Calculated properties

| Compound | Theory | Remark | Site-to-site standard deviation of the H incorporation energy into the vacancy from H2 gas, per H, q = 0 (empty) and q = +1 (filled), E_F at the CBM [eV] | Site-to-site standard deviation of the H incorporation energy into the vacancy from H2 gas, per H, q = +2 (empty) and q = +1 (filled), E_F at the CBM [eV] |
|---|---|---|---|---|
| V_OH defect (one H inside an O vacancy) in a-Ga-Sn-Zn-O with Ga:Sn:Zn = 1:2:4 | HSE06 (relaxed in HSE06) | a learned potential made the glass; not checked against measurements | 0.32 | 0.36 |